formula, symmetry, case, theory, remark, result
the reaction Ru(acac)3* → Ru(CH3C(O)CHC(CH2)O)(acac)2* + H* on Ru(0001) precovered with 5.7 NH per nm², -, "1.59 nm² cell, acac: acetylacetonate", r²SCAN+rVV10//rev-vdW-DF2, the same calculation in rev-vdW-DF2 missed its lab check on clean surfaces' barriers, "energy of the transition state relative to the gas-phase reactant -2.56 eV; energy of the transition state less that on the clean surface, both relative to the gas 1.19 eV"
OH-terminated m-ZrO2(-111) (4.5 bridging OH nm⁻²), -, "C atom (in C2F3O2; bonded to 2 O and C) of the adsorbed product of the step OH* + CF3COOH → O2CCF3* + H2O, adsorbed at an areal density of 0.75/nm²", HSE06 ΔSCF on r²SCAN+rVV10 geometries, "not checked against measurements; the product may have lower forms; less sure, as electrons probably drifted into a level that the hole pulls down", core-level C 1s binding-energy shift (relative to C bonded to 2 O and C in gaseous CF3COOH) -2.49 eV
sphalerite-type AlN with 8.33% Mg occupancy of the cation sites and 8.33% O occupancy of the anion sites, -, "fully relaxed, single Al44Mg4N44O4 SQS", DFT-PBEsol, not checked against measurements, lattice constant a 4.394 Å
"Ru at the Cu(111)/Ta2N(0001) coincidence interface (trigonal Ta2N, Ta-terminated)", -, "solute on the most open Cu site, one per 0.72 nm², 13:9 cell match, 13.9° rotation, Ta2N strain -1.2% and -1.2%", DFT-r2SCAN, "not checked against measurements; an idealized interface, with no sites tried inside the Ta2N", segregation energy from a substitutional site in bulk Cu (negative if bound) -0.72 eV
AlN, "P63mc, No. 186", "wurtzite, [2-1-10] tension under constant 2 GPa hydrostatic tensile stress, other stress components relaxed, stress and strain relative to the hydrostatic state", DFT-r2SCAN, not checked against measurements, ideal tensile strength (first peak of the true stress) 37.9 GPa; engineering tensile strain at the peak stress 18.2 %
Ga dangling bond back-bonded to three N atoms near the interface of SiO2 on the polar faces of Al0.25Ga0.75N, -, "0.6 Å into the Al0.25Ga0.75N from interface 1, the metal face, (0001), of Al0.25Ga0.75N against SiO2, total charge 0, reaction: Ga• + H2O → Ga-OH + H", DFT-HSE06, "one path at one site in one model; the released atom ends up bonded, not free; an end point may not be fully relaxed; may include a change elsewhere in the stack; the end is hardly a minimum; the reactants have a lower arrangement; the products have a lower arrangement; not checked against measurements", reaction energy (final less initial state) 1.80 eV
single Mo atom on freestanding 1H-WS2 monolayer with two adjacent S column vacancies (four S atoms missing), -, -, RPBE on r²SCAN+rVV10 geometries, not checked against measurements; leaving the opening costs more, barrier to pass through the sheet from where it lands 2.30 eV; barrier to pass through the sheet from its deepest site 2.44 eV
Y-doped wurtzite Zn0.67Mg0.33O with Y on 12.5% of cation sites and charge-compensating vacancies on 6.25% of cation sites, -, "unstressed single-domain crystal, disorder represented by a single Zn23Mg16Y6O48 quasirandom cell", DFT (LDA), not checked against measurements, "piezoelectric constant e33 1.58 C/m²; piezoelectric constant e31 -0.68 C/m²; piezoelectric constant e15 -0.58 C/m²; piezoelectric constant e31,f of a clamped film -1.57 C/m²"
isolated neutral Li–Be atom pair, -, "state: lowest found, energy reference: free atoms", scalar-relativistic ωB97M-V, not checked against measurements, interaction energy (2 Å apart) 0.257 eV; interaction energy (2.2 Å apart) -0.097 eV
"process e⁻ + SbCl2(SH) → SbCl2 + SH⁻ (dissociative attachment, gas phase)", -, -, r²SCAN-D4//ωB97X-D3(BJ), not checked against measurements, thermochemical threshold energy at 0 K 0.34 eV
Σ43 (335)[1-10] symmetric tilt grain boundary in rock-salt HfN, -, -, DFT-r2SCAN, not checked against measurements, grain boundary energy 1.84 J/m²; excess volume per area 0.76 Å
"a-SiO2 surface, OH coverage 4.1 nm⁻²", -, "etch step (*O)3Si(OH) + HF(g) + MeOH(g) → (*O)3SiF + CH3OH(g) + H2O(g) (HF replacing OH, with MeOH as the proton's relay), at one SiO₄ unit with initial-state Si–O distances of 1.59, 1.61, 1.64 and 1.65 Å, lateral cell area 1.45 nm²", ωB97M-V//r²SCAN+rVV10, "r2SCAN+rVV10 missed its lab check on barriers; a better way to the gas may need less; one patch of a glass that a learned potential made; one site of one small amorphous model; the surface is metastable, as it has a lower form", "overall barrier (largest rise from any state to a later one, desorption included) 1.22 eV"
the gas-phase dissociation SiF3(OEt) → SiF3 + OEt, -, -, CCSD(T)//ωB97X-D3(BJ), not checked against measurements; a structure keeps a stray imaginary mode, bond dissociation energy at 0 K 5.49 eV
gas-phase reaction Ru(cod)(CO)3 → Ru(cod)(CO)2 + CO, -, "cod: 1,5-cyclooctadiene", a collision-limit estimate on r²SCAN-D4//PBE0-D3(BJ) with Lindemann falloff, not checked against measurements, "log10 of an upper bound on the rate constant in s⁻¹ (300 °C, in 100 Pa of N2) 4.5"
ZrAl, "Cmcm, No. 63", "jump of one matrix zirconium atom into an adjacent vacant zirconium site, jump vector (0, 0.32, 0.5) in fractional coordinates, jump length 4.08 Å", DFT-r2SCAN, not checked against measurements, energy barrier 3.66 eV
gas-phase reaction Zn(NH2)(NMe2) → Zn(NMe2) + NH2, -, -, r²SCAN-D4//PBE0-D3(BJ), not checked against measurements, bond dissociation enthalpy at 298 K 333.1 kJ/mol
Mo(110)-(2×1) with 0.5 ML of O in threefold hollow sites, -, "Al atom (in C4H10Al; bonded to 2 C, and to 2 O of the surface) of reacted AlEt3 (split into C4H10Al (on O) and C2H5 (on Mo)), adsorbed at an areal density of 0.89/nm²", PBEsol ΔSCF on r²SCAN+rVV10 geometries, not checked against measurements; other products may be lower, "core-level Al 2p3/2 binding-energy shift (relative to Al bonded to 3 C in gaseous AlEt3, after adding the adsorbate-free surface's work function) -0.76 eV"
Si–N bond cleavage in Si(CH3)(NH2)2-NHSiH3 (a cluster model of SiCN) by H3PO4 in aqueous solution, -, "associative attack at 1 molar etchant, with 3 more water molecules included explicitly", B3LYP-D4/C-PCM, "this method missed its lab check; probably overstates the barrier, as another protonated group would leave first; ωB97M-V's Si-N barriers are far below those from measured etch rates", Gibbs energy rise at 25 °C (between the two points that set ωB97M-V's barrier) 46.1 kJ/mol
isolated neutral P–I atom pair, -, "lowest-energy state found, classical scattering from the repulsive branch, as a function of c.m. collision energy", scalar-relativistic Hartree-Fock, not checked against measurements, momentum-transfer cross section (at 100 eV) 4.61 Å²; momentum-transfer cross section (at 300 eV) 2.65 Å²; momentum-transfer cross section (at 1000 eV) 1.33 Å²; momentum-transfer cross section (at 3000 eV) 0.630 Å²
gas-phase dissociative ionization e⁻ + AlCl3(py) → AlCl3 + pyridine⁺ + 2 e⁻, -, py: pyridine, B2GP-PLYP-D3(BJ)//ωB97X-D3(BJ), not checked against measurements, thermochemical threshold energy at 0 K 10.93 eV
sinoite (Si2ON2), -, interstitial W atom, DD-RSH-CAM, "a lower state may be missing; spin-orbit coupling matters here, and is left out; less sure for a partly filled d or f shell; a charge may not be stable; the carriers may be the host's own; the host's gap may be too wide; this method missed its lab check", transition level above valence band (+4/+3) 0.16 eV; transition level below conduction band (+4/+3) 7.95 eV
Na interstitial in a-SiOCN with 11% H, -, "in charge state +1, EF = (E_VBM + E_CBM)/2, averaged over the most favourable site per cell", DD-PBE0 on r²SCAN geometries, not checked against measurements; the glass is a bond-switching model; the glass settled further in some cells, solution energy (against a free Na atom) -2.65 eV
"aqueous conversion of [Hf(C2O4)(OH)2(H2O)3] (pentagonal bipyramidal, singlet, ligand bound by 2 carboxyl O) to [Hf(C2O4)(OH)2(H2O)2] (octahedral, singlet, ligand bound by 2 carboxyl O)", -, "balanced by liquid water; ligand, in any protonation state: oxalate", ωB97M-V/SMD//B3LYP-D4 with no outer waters, not checked against measurements, standard Gibbs energy change at 25 °C -0.4 kJ/mol
aqueous protolysis reaction [Co(NH3)5(H2O)]³⁺ ⇄ [Co(NH3)5(OH)]²⁺ + H⁺, -, -, ωB97M-V/SMD//B3LYP-D4 with 12 explicit outer waters plus a DLPNO-CCSD(T) correction found without them, the same calculation in ωB97M-V/SMD missed its lab check; the method's mean absolute error on like measurements is 1.9 log units, pKa at 25 °C 2.6
low-density amorphous InGaZnO4 (5.53 g/cm³), -, "Zn atom (bonded to 4 O at 1.91 to 2.03 Å), undefected host, quenched structure no. 8", HSE06 on r²SCAN geometries, such values missed their lab check; a learned potential made the glass, quadrupole coupling C_Q of ⁶⁷Zn -17.2 MHz
"monoclinic ZrO2, space group P21/c, with Y on 6.25% and Nb on 6.25% of cation sites", -, "fully relaxed, single Zr28Y2Nb2O64 SQS", r²SCAN+rVV10, -, mean static permittivity (at fixed strain) 20.7; lowest principal static permittivity (at fixed strain) 16.5; middle principal static permittivity (at fixed strain) 21.9; highest principal static permittivity (at fixed strain) 23.5
diamond-cubic Ge, -, "Br_{i} migration, path: the lowest for long-range travel, charge +1", DD-r²SCAN, -, migration barrier 1.55 eV
RuAl, "Pm-3m, No. 221", "isolated 1.05 nm thick (110) slab, 5-atomic-layer slab, ordered Cl adsorption on the top side at a coverage of 7.9 × 10¹⁴ atoms/cm²", PBEsol on rescaled r²SCAN geometries, functionals differ widely on its moments, largest atomic magnetic moment 0.00 μB
Be-Si co-doped wurtzite AlN with 4.17% Be and 4.17% Si on the cation sites, -, "unstressed single-domain crystal, disorder represented by a single Al44Be2Si2N48 quasirandom cell", r²SCAN+rVV10, not checked against measurements, elastic constant C11 410 GPa; elastic constant C12 139 GPa; elastic constant C13 106 GPa; elastic constant C33 387 GPa; elastic constant C44 124 GPa
removal of one neutral OH fragment from the free TaO2(OH)⁻ ion to leave TaO2⁻, -, -, ωB97M-V//ωB97X-D3(BJ), not checked against measurements, dissociation energy at 0 K 5.06 eV
amorphous In-Zn-O with In:Zn = 1:3, -, "O atom (bonded to 4 Zn; 2.76 Å from the defect) at an O vacancy holding two H (charge 0; as two H on metals; the missing O was bonded to 1 In and 3 Zn; nearest metals Zn at 1.9 Å, Zn at 2.1 Å, Zn at 2.2 Å, In at 2.3 Å and Zn at 3.0 Å)", LAK on r²SCAN geometries, such values missed their lab check; a learned potential made the glass, quadrupole coupling C_Q of ¹⁷O -1.70 MHz
Ti3SiC2, "P63/mmc, No. 194", "vacancy-mediated migration of Co, Si-site substitutional–vacancy pair, vacancy also on the Si site", PBEsol on r²SCAN geometries, not checked against measurements; the host rearranges differently round the pair and the lone vacancy, solute-vacancy binding energy (positive if they attract) 0.18 eV